{"compound": "Ta₅Ga₃", "space_group": "I4/mcm", "system": "r2SCAN-optimized geometry", "method": "PBEsol", "specific Sharvin conductance, (001) plane [×10¹⁵ S/m²]": 0.456, "specific Sharvin conductance, (100) plane [×10¹⁵ S/m²]": 0.273, "specific Sharvin conductance, (110) plane [×10¹⁵ S/m²]": 0.267, "specific Sharvin conductance, (101) plane [×10¹⁵ S/m²]": 0.440, "specific Sharvin conductance, (111) plane [×10¹⁵ S/m²]": 0.421}
{"compound": "YMgCu₄", "space_group": "F-43m", "method": "TASK", "remark": "not checked against measurements", "specific Sharvin conductance, (001) plane [×10¹⁵ S/m²]": 0.508, "specific Sharvin conductance, (110) plane [×10¹⁵ S/m²]": 0.567, "specific Sharvin conductance, (111) plane [×10¹⁵ S/m²]": 0.570, "orientation-averaged ballistic conductance per unit area [×10¹⁵ S/m²]": 0.551}